With PBE0-D3(BJ) on r2SCAN+rVV10 geometries, we obtain for the reaction Si-O + CH3OH → Si-OCH3 + H-O of one molecule with one Si-O bond in Si₄₂C₁₀O₆₄ model of amorphous silicon oxycarbide containing 9 at.% carbon and no hydrogen (cleavage of one 1.68 Å bond chosen for a low-lying product, between an attacked Si bonded to 3 O and 1 C and a leaving O bridging 2 Si at an angle of 125°) (remark: not checked against measurements; the glass is a bond-switching model) an energy of the pre-reaction complex relative to the gas-phase molecule and the bare glass of -0.56 eV.
Calculations on the reaction Hf-O + H2 → Hf-H + H-O of one molecule with one Hf-O bond in amorphous Hf₂Si₂O₅N₂ network (at one 1.96 Å bond picked for a low transition state, with the attacked Hf bonded to 4 O and 2 N, and the leaving O to 1 Si and 1 Hf at an angle of 131° to the bond) with PBE0-D3(BJ) on r2SCAN+rVV10 geometries (remark: not checked against measurements; a learned potential made the glass; the search is unsure in glasses with a metal) yield an energy of the pre-reaction complex relative to the gas-phase molecule and the bare glass of 0.18 eV.
Calculations on the reaction Ge-Se + H2O → Ge-OH + H-Se of one molecule with one Ge-Se bond in amorphous GeSe2 (at one 2.36 Å bond picked as typical, with the attacked Ge bonded to 4 Se, and the leaving Se to 2 Ge at an angle of 95° to the bond) with PBE0-D3(BJ) on r2SCAN+rVV10 geometries (remark: not checked against measurements; a learned potential made the glass) yield an energy of the pre-reaction complex relative to the gas-phase molecule and the bare glass of -0.40 eV.
Calculations on the reaction Ge-Se + HF → Ge-F + H-Se of one molecule with one Ge-Se bond in amorphous GeSe network (one representative reaction site, 2.4 Å bond, target Ge linked to 2 Se and 2 Ge, leaving-group Se linked to 2 Ge at 96° to that bond) with PBE0-D3(BJ) on r2SCAN+rVV10 geometries (remark: not checked against measurements; a learned potential made the glass) yield an energy of the pre-reaction complex relative to the gas-phase molecule and the bare glass of -0.30 eV.
Calculations on the reaction Hf-O + H2 → Hf-H + H-O of one molecule with one Hf-O bond in amorphous La2Hf2O7 (at one 1.98 Å bond picked for a low transition state, with the attacked Hf bonded to 6 O, and the leaving O to 1 Hf and 2 La at angles of 106° and 128° to the bond) with rev-vdW-DF2 on r2SCAN+rVV10 geometries (remark: not checked against measurements; a learned potential made the glass; the search is unsure in glasses with a metal; the energy may include a settling of the glass) yield an energy of the pre-reaction complex relative to the gas-phase molecule and the bare glass of 0.28 eV.
With r2SCAN+rVV10, we obtain for the reaction Si-C + CH3OH → Si-OCH3 + H-C of one molecule with one Si-C bond in amorphous hydrogenated silicon carbide (a-SiC:H) containing 42 at.% hydrogen (Si₄₀C₄₄H₆₀ model) (at one 1.88 Å bond chosen for a low-lying TS, where the attacked Si has 4 C neighbors and the leaving C has 4 Si, at 85°, 119° and 137° to the bond) (remark: not checked against measurements; the glass is a bond-switching model) an energy of the pre-reaction complex relative to the gas-phase molecule and the bare glass of -0.28 eV.
Calculations on the reaction Si-CH3 + HBr → Si-Br + CH4 of one molecule with one Si-CH3 bond in amorphous porous organosilicate (SiCOH) with a 2:3 molar ratio of methyl groups to silicon (Si₂₇C₁₈O₄₅H₅₄ structural model) (at one 1.84 Å Si–C linkage selected for a low-energy saddle point, target Si bonded to 3 O and 1 C, leaving C to 3 H and 1 Si, with Si–C–X angles of 111°, 111° and 111°) with r2SCAN+rVV10 (remark: not checked against measurements; the glass is a bond-switching model) yield an energy of the pre-reaction complex relative to the gas-phase molecule and the bare glass of -0.40 eV.
With r2SCAN on r2SCAN+rVV10 geometries, we obtain for the reaction Si-O + NH3 → Si-NH2 + H-O of one molecule with one Si-O bond in glassy SiO₂ of low density (attack on Si bonded to 4 O, cleaving one typical 1.61 Å bond to O that bridges 2 Si at 146°) (remark: not checked against measurements; the glass is a bond-switching model; the starting state may be no true minimum) an energy of the pre-reaction complex relative to the gas-phase molecule and the bare glass of -0.26 eV.
With PBE0-D3(BJ) on r2SCAN+rVV10 geometries, we obtain for the reaction Si-O + CH3OH → Si-OCH3 + H-O of one molecule with one Si-O bond in OSG network (SiCOH) of composition Si₂₂C₂₂O₃₃H₆₆ with as many CH3 groups as silicon atoms (at a typical Si–O–Si linkage of 132°, breaking bond 1.62 Å, target Si bonded to 3 O and 1 C, leaving O to 2 Si) (remark: not checked against measurements; the glass is a bond-switching model) an energy of the pre-reaction complex relative to the gas-phase molecule and the bare glass of -0.49 eV.
With r2SCAN on r2SCAN+rVV10 geometries, we obtain for the reaction Ga-O + NH3 → Ga-NH2 + H-O of one molecule with one Ga-O bond in amorphous Ga₂O₃ network (one typical bond, r = 1.84 Å, θ(Ga–O–Ga) = 114°/114° to it, nearest neighbors of attacked Ga: 4 O, of leaving O: 3 Ga) (remark: not checked against measurements; a learned potential made the glass; other bonds change too; the search is unsure in glasses with a metal; includes a lasting rearrangement of the glass) an energy of the pre-reaction complex relative to the gas-phase molecule and the bare glass of 0.65 eV.
With rev-vdW-DF2 on r2SCAN+rVV10 geometries, we obtain for the reaction Se-Se + HF → Se-F + H-Se of one molecule with one Se-Se bond in amorphous As₂Se₃ network (at a representative 2.33 Å bond whose attacked Se binds 1 Se and 1 As and whose leaving Se binds 1 Se and 1 As at 103° to the bond) (remark: not checked against measurements; a learned potential made the glass) an energy of the pre-reaction complex relative to the gas-phase molecule and the bare glass of -0.43 eV.
Calculations on the reaction Ca-O + H2 → Ca-H + H-O of one molecule with one Ca-O bond in amorphous CaMgSi2O6 (at one 2.36 Å bond picked as typical, with the attacked Ca bonded to 6 O, and the leaving O to 1 Si, 1 Mg and 1 Ca at angles of 104° and 129° to the bond) with r2SCAN+rVV10 (remark: not checked against measurements; a learned potential made the glass; the search is unsure in glasses with a metal) yield an energy of the pre-reaction complex relative to the gas-phase molecule and the bare glass of -0.02 eV.
With r2SCAN on r2SCAN+rVV10 geometries, we obtain for the reaction Al-O + H2 → Al-H + H-O of one molecule with one Al-O bond in amorphous Al₂SiO₅ network (at one 1.7 Å bond selected for low transition-state and product energies, attacked Al coordinated by 4 O, leaving O by 2 Al, Al–O–Al angle 126°) (remark: not checked against measurements; a learned potential made the glass; the search is unsure in glasses with a metal) an energy of the pre-reaction complex relative to the gas-phase molecule and the bare glass of 0.07 eV.
With PBE0-D3(BJ) on r2SCAN+rVV10 geometries, we obtain for the reaction S-S + H2O → S-OH + H-S of one molecule with one S-S bond in amorphous GeS₂ network (at a representative 2.05 Å bond whose attacked S binds 1 S and 1 Ge and whose leaving S binds 1 S and 1 Ge at 101° to the bond) (remark: not checked against measurements; a learned potential made the glass) an energy of the pre-reaction complex relative to the gas-phase molecule and the bare glass of -0.31 eV.
With r2SCAN on r2SCAN+rVV10 geometries, we obtain for the reaction W-O + H2O → W-OH + H-O of one molecule with one W-O bond in amorphous WO₃ network (single site chosen for a low-energy product: bond length 1.84 Å, W under attack with 4 O neighbors, departing O with 2 W neighbors and a bond angle of 122°) (remark: not checked against measurements; a learned potential made the glass; other bonds change too; its cells are open ones, with large voids; the search is unsure in glasses with a metal) an energy of the pre-reaction complex relative to the gas-phase molecule and the bare glass of -0.49 eV.
Calculations on the reaction Sn-O + H2 → Sn-H + H-O of one molecule with one Sn-O bond in amorphous ZnSnO₃ network (reaction at Sn in 6-fold O coordination, cleaving a representative 2.09 Å bond to O that is linked to 2 Sn and 1 Zn at 98° and 108° to the cleaved bond) with PBE0-D3(BJ) on r2SCAN+rVV10 geometries (remark: not checked against measurements; a learned potential made the glass; the search is unsure in glasses with a metal) yield an energy of the pre-reaction complex relative to the gas-phase molecule and the bare glass of 0.79 eV.